r2SCAN+rVV10 run on MgInAlS4 (space group P4122), (001) face finished: surface energy = 0.7 J m⁻²
DFT-r2SCAN run on Fe2RuAl2Si3 (space group P-1), (010) face finished: surface energy = 1.8 J m⁻²